First-principles data

* Si(111) with H termination away from the reaction site, reaction SiCl4(g) → SiCl3* + Cl* (dissociative adsorption) at two neighbouring top atoms (bare Si and bare Si), 1.15 nm² surface cell: transition-state theory on rev-vdW-DF2//r²SCAN+rVV10 (remark: r2SCAN+rVV10 missed its lab check on barriers) log10(rate/s⁻¹) per free site from the gas at 1 Torr, 400 °C 2.2, log10(rate/s⁻¹) per free site from the gas at 1 Torr, 600 °C 2.2, log10(rate/s⁻¹) per free site from the gas at 1 Torr, 800 °C 2.2, log10(rate/s⁻¹) per free site from the gas at 1 Torr, 1000 °C 2.3, log10(k/s⁻¹) from the adsorbed state at 400 °C 10.4, log10(k/s⁻¹) from the adsorbed state at 600 °C 10.9
* single-silanol-terminated (101) surface of α-cristobalite SiO2 with a hydroxyl density of 4.9 nm⁻², etch step (*O)2Si(OH)2 + H2O(g) → (*O)Si(OH)3 + *OH (H2O breaking the Si-O back bond; once the site has reacted with 1 H2O), 1.63 nm² surface cell: transition-state theory on rev-vdW-DF2//r²SCAN+rVV10 (remark: r2SCAN+rVV10 missed its lab check on barriers; a higher saddle may lie on the way) log10(r/s⁻¹) for barrier crossing per vacant site from the gas at 1 Torr and 250 °C -4.8, log10(r/s⁻¹) for barrier crossing per vacant site from the gas at 1 Torr and 600 °C -2.3, log10(k/s⁻¹) for barrier crossing from the adsorbed state at 25 °C -9.3, log10(k/s⁻¹) for barrier crossing from the adsorbed state at 250 °C -0.2, log10(k/s⁻¹) for barrier crossing from the adsorbed state at 600 °C 4.6